HISS predicts that a Ti-for-Hf substitution paired with an O vacancy in m-HfO2 (O site, CN = 3 (Hf), d_avg = 2.08 Å, M = 0 μB (q = +2), 1 μB (q = +1)) has a mass-weighted displacement ΔQ between the charge states (+2/+1) of 1.74 amu^½ Å and a largest displacement of an atom between the charge states (+2/+1) of 0.12 Å.
HSE gives a N-for-C substitution paired with a C vacancy in 4H-SiC (space group P63mc, #186) (h and k C sites, moment 0 μB for q = +1 and 1 μB for q = 0, metastable structure for q = 0) a mass-weighted displacement ΔQ between the charge states (+1/0) of 2.47 amu^½ Å and a largest displacement of an atom between the charge states (+1/0) of 0.30 Å.
HISS predicts that an oxygen divacancy in ordered Hf0.5Zr0.5O2 (space group Pc, #7) (on the O site with 2 Hf + 1 Zr neighbours at a mean 2.11 Å and the O site with 2 Hf + 2 Zr neighbours at a mean 2.19 Å, net spin 0 μB at charge -2 and 1 μB at charge -3) (remark: one charge is never the lowest (negative U)) has a mass-weighted displacement ΔQ between the charge states (-2/-3) of 2.37 amu^½ Å and a largest displacement of an atom between the charge states (-2/-3) of 0.13 Å.
HISS predicts that Cu on Si's site in zinc-blende SiGe (space group F-43m) (an ordered alloy, net spin 1 μB at charge 0 and 0 μB at charge -1) (remark: the spin is unsure) has a mass-weighted displacement ΔQ between the charge states (0/-1) of 3.71 amu^½ Å and a largest displacement of an atom between the charge states (0/-1) of 0.17 Å.